Simulation summary

compound	system	functional	remark	result
amorphous WO3 slab with a surface OH density of 4.1 per nm², modeling the native oxide on tungsten	reaction O-H* + HfCpCl3 → O-Hf(C5H5)Cl2* + HCl (HfCpCl3 = trichloro(cyclopentadienyl)hafnium), in-plane cell area 1.46 nm², pressure of the gas 10 Pa	transition-state theory on r2SCAN+rVV10	this method missed its lab check on sticking probabilities; a lower path may exist; one patch of a glass that a learned potential made	log10 of the net rate per site in s⁻¹ at 150 °C, ignoring competing reactions 4.0; log10 of the net rate per site in s⁻¹ at 250 °C, ignoring competing reactions 3.2; log10 of the net rate per site in s⁻¹ at 350 °C, ignoring competing reactions 2.3; log10 of the net rate per site in s⁻¹ at 450 °C, ignoring competing reactions 1.6
methyl-terminated amorphous SiO2 with residual OH (2.8 Si-CH3 and 1.4 OH per nm²), a model of SiOCH	reaction OH* + ethanedithiol → C2H5S2* + H2O (ethanedithiol = 1,2-ethanedithiol), in-plane cell area 1.45 nm², pressure of the gas 10 Pa	transition-state theory on HSE06-D3(BJ)//r2SCAN+rVV10	r2SCAN+rVV10 missed its lab check on sticking probabilities; a lower path may exist; one patch of a glass that a learned potential made; the slab may have a lower form; with estimated vibrations	log10 of the net rate per site in s⁻¹ at 150 °C, ignoring competing reactions -11.3; log10 of the net rate per site in s⁻¹ at 250 °C, ignoring competing reactions -9.2; log10 of the net rate per site in s⁻¹ at 350 °C, ignoring competing reactions -7.8; log10 of the net rate per site in s⁻¹ at 450 °C, ignoring competing reactions -6.7
amorphous Ta2O5 with 4.7 OH per nm²	reaction C4H12NSi* + H2 → C4H13NSi + H* at a full inhibitor layer of bis(dimethylamino)dimethylsilane (bound by SiMe2(NMe2)2 + H* → SiC4H12N* + C2H7N; 3.1 per nm²), 1.27 nm² cell, gas at 10 Pa	transition-state theory on HSE06-D3(BJ)//r2SCAN+rVV10	r2SCAN+rVV10 missed its lab check on layers' densities and losses; from a constrained structure, not a true saddle; one patch of a glass that a learned potential made; the loss may only thin the layer; the slab has a lower form; with estimated vibrations	log10 of the net rate per site in s⁻¹ at 150 °C, ignoring competing reactions -25.8; log10 of the net rate per site in s⁻¹ at 250 °C, ignoring competing reactions -20.1; log10 of the net rate per site in s⁻¹ at 350 °C, ignoring competing reactions -16.3; log10 of the net rate per site in s⁻¹ at 450 °C, ignoring competing reactions -13.4
amorphous Al2O3 with 7.2 OH per nm²	reaction O-H* + AlMe3 → O-AlMe2* + CH4 (AlMe3 = trimethylaluminium) at a full inhibitor layer of acetic acid (bound by AcOH + OH* → C2H3O2* + H2O; 5.4 per nm²), 1.11 nm² cell, gas at 10 Pa	transition-state theory on HSE06-D3(BJ)//r2SCAN+rVV10	not checked against measurements; from a constrained structure, not a true saddle; one patch of a glass that a learned potential made; the reference layer relaxed to a lower form; the slab has a lower form; with estimated vibrations	log10 of the net rate per site in s⁻¹ at 150 °C, ignoring competing reactions -3.6; log10 of the net rate per site in s⁻¹ at 250 °C, ignoring competing reactions -2.8; log10 of the net rate per site in s⁻¹ at 350 °C, ignoring competing reactions -2.6
amorphous HfO2 with 6.7 OH/nm²	reaction AsH3 → AsH2* + H* (with the H going to the surface's O), in-plane cell area 1.19 nm², pressure of the gas 10 Pa	transition-state theory on rev-vdW-DF2//r2SCAN+rVV10	this method missed its lab check on sticking probabilities; a by-product's leaving isn't counted; one patch of a glass that a learned potential made; other bonds change too; the product can fall back, so it assumes a further step that takes 1 s	log10 of the net rate per site in s⁻¹ at 150 °C, ignoring competing reactions -16.3; log10 of the net rate per site in s⁻¹ at 250 °C, ignoring competing reactions -15.5; log10 of the net rate per site in s⁻¹ at 350 °C, ignoring competing reactions -14.9; log10 of the net rate per site in s⁻¹ at 450 °C, ignoring competing reactions -14.4
hydroxylated (0001) surface of wurtzite ZnO with 5.6 bridging OH groups per nm²	reaction O-H* + RuO4 → O-RuO3(OH)*, in-plane cell area 1.08 nm², pressure of the gas 10 Pa	transition-state theory on optB88-vdW//r2SCAN+rVV10	r2SCAN+rVV10 missed its lab check on sticking probabilities; a higher saddle may lie on the way; includes a rearrangement of the surface; other bonds change too; the path was followed in a higher electronic state; the polar slab has an unscreened field; the product can fall back, so it assumes a further step that takes 1 s	log10 of the net rate per site in s⁻¹ at 150 °C, ignoring competing reactions -2.1; log10 of the net rate per site in s⁻¹ at 250 °C, ignoring competing reactions -4.1; log10 of the net rate per site in s⁻¹ at 350 °C, ignoring competing reactions -5.4; log10 of the net rate per site in s⁻¹ at 450 °C, ignoring competing reactions -6.4
bare Co(0001) surface	reaction MoO2Br2 → MoOBr2* + O*, in-plane cell area 0.84 nm², pressure of the gas 10 Pa	transition-state theory on r2SCAN+rVV10	this method missed its lab check on sticking probabilities; from a constrained structure, not a true saddle; the adsorbed molecule has a nearly broken bond; the product can fall back, so it assumes a further step that takes 1 s; with estimated vibrations	log10 of the net rate per site in s⁻¹ at 150 °C, ignoring competing reactions -7.6; log10 of the net rate per site in s⁻¹ at 250 °C, ignoring competing reactions -6.2; log10 of the net rate per site in s⁻¹ at 350 °C, ignoring competing reactions -5.3; log10 of the net rate per site in s⁻¹ at 450 °C, ignoring competing reactions -4.6
amorphous MoO3 surface bearing 4.1 OH groups per square nanometer, a model of the native oxide on Mo metal	reaction O-H* + Hf(NMe2)4 → O-Hf(NMe2)3* + HNMe2 (Hf(NMe2)4 = tetrakis(dimethylamido)hafnium) at a full inhibitor layer of (dimethylamino)trimethylsilane (bound by SiMe3(NMe2) + H* → SiC3H9* + C2H7N; 2.7 per nm²), in-plane cell area 1.46 nm², pressure of the gas 10 Pa	transition-state theory on HSE06-D3(BJ)//r2SCAN+rVV10	not checked against measurements; a surface atom is drawn up, over an unknown barrier; from a constrained structure, not a true saddle; its electronic state is in doubt; may be too low, as electrons probably enter the slab's coarsely sampled conduction band; one patch of a glass that a learned potential made; the top may be a constrained point on the way into the layer; with estimated vibrations	log10 of the net rate per site in s⁻¹ at 150 °C, ignoring competing reactions -7.3; log10 of the net rate per site in s⁻¹ at 250 °C, ignoring competing reactions -6.6; log10 of the net rate per site in s⁻¹ at 350 °C, ignoring competing reactions -6.1
bare Cu(111) surface	reaction SiH3(NiPr2) → C6H16NSi* + H* (by C-H scission; SiH3(NiPr2) = (diisopropylamino)silane) at a full inhibitor layer of butanethiol (bound by BuSH → C4H9S* + ½ H2; 6.1 per nm²), less one molecule per cell,, in-plane cell area 1.48 nm², pressure of the gas 10 Pa	transition-state theory on r2SCAN+rVV10	not checked against measurements; a by-product's leaving isn't counted; assumes that the H is carried off; other bonds change too; with estimated vibrations	log10 of the net rate per site in s⁻¹ at 150 °C, ignoring competing reactions -27.3; log10 of the net rate per site in s⁻¹ at 250 °C, ignoring competing reactions -22.3; log10 of the net rate per site in s⁻¹ at 350 °C, ignoring competing reactions -18.9
native cobalt oxide, modelled as wurtzite CoO(0001) with 5.7 bridging OH/nm²	reaction O-H* + Hf(OiPr)4 → O-Hf(OiPr)3* + iPrOH (Hf(OiPr)4 = tetraisopropoxohafnium), in-plane cell area 1.40 nm², pressure of the gas 10 Pa	transition-state theory on r2SCAN+rVV10	this method missed its lab check on sticking probabilities; includes a rearrangement of the surface	log10 of the net rate per site in s⁻¹ at 150 °C, ignoring competing reactions 4.1; log10 of the net rate per site in s⁻¹ at 250 °C, ignoring competing reactions 4.1; log10 of the net rate per site in s⁻¹ at 350 °C, ignoring competing reactions 4.0; log10 of the net rate per site in s⁻¹ at 450 °C, ignoring competing reactions 4.0
a-Si3N4 with 4.3 NH2/nm² and 4.3 NH/nm²	reaction [C2H3O2]* + Ru(chd)(CO)3 → [C2H3O2]Ru(chd)(CO)2* + CO (Ru(chd)(CO)3 = tricarbonyl(1,3-cyclohexadiene)ruthenium) at a full inhibitor layer of acetic acid (bound by AcOH + NH2* → C2H3O2* + NH3; 4.3 per nm²), less one molecule per cell,, in-plane cell area 1.16 nm², pressure of the gas 10 Pa	transition-state theory on r2SCAN+rVV10	not checked against measurements; from a constrained structure, not a true saddle; its edge-sharing tetrahedra may be unusually reactive; one patch of a glass that a learned potential made; the separated products may be too high; the slab has a lower form; with estimated vibrations	log10 of the net rate per site in s⁻¹ at 150 °C, ignoring competing reactions -14.5; log10 of the net rate per site in s⁻¹ at 250 °C, ignoring competing reactions -11.8; log10 of the net rate per site in s⁻¹ at 350 °C, ignoring competing reactions -10.0
bare W(110) surface	reaction HfCl4 → HfCl3* + Cl* at a full inhibitor layer of benzotriazole (bound by benzotriazole → C6H5N3*; 2.0 per nm²), in-plane cell area 1.48 nm², pressure of the gas 10 Pa	transition-state theory on rev-vdW-DF2//r2SCAN+rVV10	not checked against measurements; the product can fall back, so it assumes a further step that takes 1 s; with estimated vibrations	log10 of the net rate per site in s⁻¹ at 150 °C, ignoring competing reactions 4.1; log10 of the net rate per site in s⁻¹ at 250 °C, ignoring competing reactions 1.5; log10 of the net rate per site in s⁻¹ at 350 °C, ignoring competing reactions -0.9
bare Mo(110) surface	reaction C5H9O* → C4H9* + CO* at a full inhibitor layer of pivalic acid (bound by tBuCOOH → C5H9O* + O* + ½ H2; 2.6 per nm²), cell footprint 1.54 nm²	transition-state theory on optB88-vdW//r2SCAN+rVV10	r2SCAN+rVV10 missed its lab check on layers' densities and losses; faster ways of decomposing weren't searched; the product can fall back, so it assumes a further step that takes 1 s; the products may lie far above their lowest places	log10 of the net rate per site in s⁻¹ at 150 °C, ignoring competing reactions -19.3; log10 of the net rate per site in s⁻¹ at 250 °C, ignoring competing reactions -15.6; log10 of the net rate per site in s⁻¹ at 350 °C, ignoring competing reactions -13.1; log10 of the net rate per site in s⁻¹ at 450 °C, ignoring competing reactions -11.3
bare Ru(0001) surface	reaction [C2H3O2]* + Hf(NEtMe)4 → NEtMe* + [C2H3O2]Hf(NEtMe)3* (Hf(NEtMe)4 = tetrakis(ethylmethylamido)hafnium) at a full inhibitor layer of acetic acid (bound by AcOH → C2H3O2* + ½ H2; 7.6 per nm²), in-plane cell area 1.57 nm², pressure of the gas 10 Pa	transition-state theory on rev-vdW-DF2//r2SCAN+rVV10	not checked against measurements; a surface atom is drawn up, over an unknown barrier; from a constrained structure, not a true saddle; the final products' energy is unknown; with estimated vibrations	log10 of the net rate per site in s⁻¹ at 150 °C, ignoring competing reactions -79.8; log10 of the net rate per site in s⁻¹ at 250 °C, ignoring competing reactions -65.9; log10 of the net rate per site in s⁻¹ at 350 °C, ignoring competing reactions -56.4
bare (100) face of TiN	reaction MoOCl4 → MoOCl3* + Cl* at a full inhibitor layer of butanethiol (bound by BuSH → C4H9S* + ½ H2; 5.6 per nm²), in-plane cell area 1.78 nm², pressure of the gas 10 Pa	transition-state theory on rev-vdW-DF2//r2SCAN+rVV10	not checked against measurements; from a constrained structure, not a true saddle; its electronic state is in doubt; other bonds change too; the adsorbed precursor is ionized, so this holds only at about one per cell; the inhibitors move aside, over an unknown barrier; the product can fall back, so it assumes a further step that takes 1 s; the reference layer relaxed to a lower form; with estimated vibrations	log10 of the net rate per site in s⁻¹ at 250 °C, ignoring competing reactions -20.5; log10 of the net rate per site in s⁻¹ at 400 °C, ignoring competing reactions -19.1; log10 of the net rate per site in s⁻¹ at 550 °C, ignoring competing reactions -18.2
H/Si(100)-(2×1) at one H per dimer atom	reaction Si-H* + Ru(EtCp)2 → Si-Ru(EtCp)* + EtCpH (Ru(EtCp)2 = bis(ethylcyclopentadienyl)ruthenium) at a full inhibitor layer of butylphosphonic acid (bound by BuPO3H2 + H* → PC4H10O3* + H2; 5.1 per nm²), in-plane cell area 1.18 nm², pressure of the gas 10 Pa	transition-state theory on HSE06-D3(BJ)//r2SCAN+rVV10	not checked against measurements; a surface atom is drawn up, over an unknown barrier; from a constrained structure, not a true saddle; its electronic state is in doubt; other bonds change too; the final products' energy is unknown; with estimated vibrations	log10 of the net rate per site in s⁻¹ at 150 °C, ignoring competing reactions -76.1; log10 of the net rate per site in s⁻¹ at 250 °C, ignoring competing reactions -62.1; log10 of the net rate per site in s⁻¹ at 350 °C, ignoring competing reactions -52.6
clean C54-TiSi2(001)	reaction Hacac → acac* + H* (by O-H scission; Hacac = acetylacetone (enol)), in-plane cell area 1.57 nm², pressure of the gas 10 Pa	transition-state theory on r2SCAN+rVV10	this method missed its lab check on sticking probabilities; assumes that the H is carried off; other bonds change too; the slab has a lower form	log10 of the net rate per site in s⁻¹ at 150 °C, ignoring competing reactions 3.4; log10 of the net rate per site in s⁻¹ at 250 °C, ignoring competing reactions 4.3; log10 of the net rate per site in s⁻¹ at 350 °C, ignoring competing reactions 4.3; log10 of the net rate per site in s⁻¹ at 450 °C, ignoring competing reactions 4.3
adsorbate-free Si0.5Ge0.5(100) with p(2×2) dimer buckling	reaction BCl3 → BCl2* + Cl*, in-plane cell area 1.22 nm², pressure of the gas 10 Pa	transition-state theory on r2SCAN+rVV10	this method missed its lab check on sticking probabilities; no saddle was found; one random arrangement of the alloy; the product can fall back, so it assumes a further step that takes 1 s	log10 of the net rate per site in s⁻¹ at 150 °C, ignoring competing reactions 4.4; log10 of the net rate per site in s⁻¹ at 250 °C, ignoring competing reactions 4.3; log10 of the net rate per site in s⁻¹ at 350 °C, ignoring competing reactions 3.1; log10 of the net rate per site in s⁻¹ at 450 °C, ignoring competing reactions 1.1